ordered In$_{0.4}$Ga$_{0.4}$Al$_{0.2}$P [I-4m2] by DFT-PBEsol => hole mass (harmonic mean over directions) 0.210 m_e, shear modulus (Hill average) 41.33 GPa, Young's modulus (Hill average) 105.2 GPa, elastic constant C11 140.8 GPa, elastic constant C12 32.30 GPa
Au2 Mg1 O4 [I4$_{1}$/a] by DFT-PBEsol => hole mass (harmonic mean over directions) 0.881 m_e
ordered Hg$_{0.6}$Zn$_{0.4}$Te [I-4m2] by r2SCAN+D3(BJ) => hole mass (harmonic mean over directions) 0.071 m_e
Ba2 O6 Tl1 V1 [I4/m] by HLE17 (remark: doubtful) => hole mass (harmonic mean over directions) 2.224 m_e
Ca1 Mn1 O8 S2 [C2/m] by DFT-r2SCAN (remark: doubtful) => hole mass (harmonic mean over directions) 3.656 m_e
Li1 Na2 Sb1 [F-43m] by MVS => hole mass (harmonic mean over directions) 0.380 m_e
ordered CsGaBr$_{2.5}$Cl$_{0.5}$ [P1] by DFT-PBEsol (remark: doubtful) => hole mass (harmonic mean over directions) 1.579 m_e
ordered HfSn$_{0.5}$Ge$_{0.5}$O$_{4}$ [Cmmm] by DFT-PBEsol => hole mass (harmonic mean over directions) 1.721 m_e, shear modulus (Hill average) 106.1 GPa, Young's modulus (Hill average) 273.8 GPa, Poisson's ratio (Hill average) 0.290, longitudinal speed of sound in a polycrystal 6.662 km/s